formula & symmetry & system & theory & remark & result \\
\hline
tetradymite (Bi2Te2S) & R-3m & holes & HSE06 + SOC & - & maximum power factor per unit relaxation time (PF/τ) at 300 K 9.8 ×10¹⁰ W/(m K² s); maximum power factor per unit relaxation time (PF/τ) at 600 K 28 ×10¹⁰ W/(m K² s); maximum power factor per unit relaxation time (PF/τ) at 900 K 51 ×10¹⁰ W/(m K² s) \\
LaBS3 & #33 & hole-type charge carriers & r2SCAN + SOC & - & maximum power factor per unit relaxation time (PF/τ) at 300 K 15 ×10¹⁰ W/(m K² s); maximum power factor per unit relaxation time (PF/τ) at 600 K 22 ×10¹⁰ W/(m K² s); maximum power factor per unit relaxation time (PF/τ) at 900 K 24 ×10¹⁰ W/(m K² s) \\
CuMgInTe3 & #8 & hole-type charge carriers & r2SCAN + SOC & The undoped crystal's own electrons and holes change the coefficient by 10 μV/K or more up to 10¹⁸ per cm³ at 900 K, and the second set's often at heavier doping and lower temperature too. Those values hang on the gap, and on giving electrons and holes the same relaxation time. r2SCAN usually makes a gap too narrow. HSE06 gives these bands a gap of 1.24 eV & peak thermoelectric power factor per relaxation time at 300 K for a thermopower magnitude of 100 μV/K or more 7.4 ×10¹⁰ W/(m K² s) \\
AgBi2CuO2Se2 & #115 & electrons as charge carriers & r2SCAN + SOC & The undoped crystal's own electrons and holes change the coefficient by 10 μV/K or more up to 10¹⁸ per cm³ at 600 K and up to 10¹⁹ at 900 K, and the second set's often at heavier doping and lower temperature too. Those values hang on the gap, and on giving electrons and holes the same relaxation time. r2SCAN usually makes a gap too narrow. HSE06 gives these bands a gap of 0.83 eV & maximum power factor per unit relaxation time (PF/τ) at 300 K 3.3 ×10¹⁰ W/(m K² s); maximum power factor per unit relaxation time (PF/τ) at 600 K 12 ×10¹⁰ W/(m K² s); maximum power factor per unit relaxation time (PF/τ) at 900 K 30 ×10¹⁰ W/(m K² s) \\
RbLi(BH4)2 & Cmc21 & holes & r2SCAN + SOC & The holes are so heavy that they may hop rather than move in bands, which the calculation assumes & maximum power factor per unit relaxation time (PF/τ) at 300 K 18 ×10¹⁰ W/(m K² s); maximum power factor per unit relaxation time (PF/τ) at 600 K 21 ×10¹⁰ W/(m K² s); maximum power factor per unit relaxation time (PF/τ) at 900 K 23 ×10¹⁰ W/(m K² s) \\
TmBi2O4Cl & #123 & hole-type charge carriers & r2SCAN + SOC & - & peak thermoelectric power factor per relaxation time at 300 K for a thermopower magnitude of 100 μV/K or more 12 ×10¹⁰ W/(m K² s) \\
ZrMo2O8 & #164 & electrons as charge carriers & HSE06 + SOC & - & maximum power factor per unit relaxation time (PF/τ) at 300 K 14 ×10¹⁰ W/(m K² s); maximum power factor per unit relaxation time (PF/τ) at 600 K 34 ×10¹⁰ W/(m K² s); maximum power factor per unit relaxation time (PF/τ) at 900 K 51 ×10¹⁰ W/(m K² s) \\
BaSrCaMgSi2O8 & #156 & electrons as charge carriers & HSE06 + SOC & - & maximum power factor per unit relaxation time (PF/τ) at 300 K 3.0 ×10¹⁰ W/(m K² s); maximum power factor per unit relaxation time (PF/τ) at 600 K 9.8 ×10¹⁰ W/(m K² s); maximum power factor per unit relaxation time (PF/τ) at 900 K 18 ×10¹⁰ W/(m K² s) \\
CuAsO3 & R-3 & electrons & HSE06 + SOC & - & maximum power factor per unit relaxation time (PF/τ) at 300 K 2.1 ×10¹⁰ W/(m K² s); maximum power factor per unit relaxation time (PF/τ) at 600 K 5.6 ×10¹⁰ W/(m K² s); maximum power factor per unit relaxation time (PF/τ) at 900 K 10 ×10¹⁰ W/(m K² s) \\
CuGaI4 & #82 & electrons as charge carriers & HSE06 + SOC & - & peak thermoelectric power factor per relaxation time at 300 K for a thermopower magnitude of 100 μV/K or more 10 ×10¹⁰ W/(m K² s) \\
NH6AsO4 & #122 & hole-type charge carriers & HSE06 + SOC & The holes are so heavy that they may hop rather than move in bands, which the calculation assumes & maximum power factor per unit relaxation time (PF/τ) at 300 K 12 ×10¹⁰ W/(m K² s); maximum power factor per unit relaxation time (PF/τ) at 600 K 11 ×10¹⁰ W/(m K² s); maximum power factor per unit relaxation time (PF/τ) at 900 K 9.6 ×10¹⁰ W/(m K² s) \\
Ca6Sn2NF & #225 & hole-type charge carriers & HSE06 + SOC & - & maximum power factor per unit relaxation time (PF/τ) at 300 K 4.5 ×10¹⁰ W/(m K² s); maximum power factor per unit relaxation time (PF/τ) at 600 K 20 ×10¹⁰ W/(m K² s); maximum power factor per unit relaxation time (PF/τ) at 900 K 42 ×10¹⁰ W/(m K² s) \\
BaAg2SiSe4 & I222 & electrons & HSE06 + SOC & - & peak thermoelectric power factor per relaxation time at 300 K for a thermopower magnitude of 100 μV/K or more 2.1 ×10¹⁰ W/(m K² s); peak thermoelectric power factor per relaxation time at 600 K for a thermopower magnitude of 100 μV/K or more 9.4 ×10¹⁰ W/(m K² s) \\
anti-Ruddlesden-Popper Ca4Sb2O & #139 & hole-type charge carriers & HSE06 + SOC & - & maximum power factor per unit relaxation time (PF/τ) at 300 K 4.8 ×10¹⁰ W/(m K² s); maximum power factor per unit relaxation time (PF/τ) at 600 K 13 ×10¹⁰ W/(m K² s); maximum power factor per unit relaxation time (PF/τ) at 900 K 22 ×10¹⁰ W/(m K² s) \\
Ca2ZnO3 & #36 & electrons as charge carriers & r2SCAN + SOC & - & maximum power factor per unit relaxation time (PF/τ) at 300 K 2.7 ×10¹⁰ W/(m K² s); maximum power factor per unit relaxation time (PF/τ) at 600 K 7.5 ×10¹⁰ W/(m K² s); maximum power factor per unit relaxation time (PF/τ) at 900 K 14 ×10¹⁰ W/(m K² s) \\
cubic BaZrO3 & Pm-3m & electrons & HSE06 + SOC & - & peak thermoelectric power factor per relaxation time at 300 K for a thermopower magnitude of 100 μV/K or more 12 ×10¹⁰ W/(m K² s) \\